Computed values

| compound | system | theory | remark | vacuum work function [eV] |
|---|---|---|---|---|
| VZrSe4 | 2D sheet | PBE+rVV10L | - | 5.42 |
| ordered TiS0.5Se1.5 | 2D sheet, -1.5% uniaxial strain in its plane, at right angles to a shortest lattice vector | DFT-PBE | - | 5.27 |
| TaWMoS6 | 2D sheet, +2.4% biaxial strain in its plane | rev-vdW-DF2 | - | 6.02 |
| SnSeTe | 2D sheet | DFT-PBE | doubtful | 5.02 |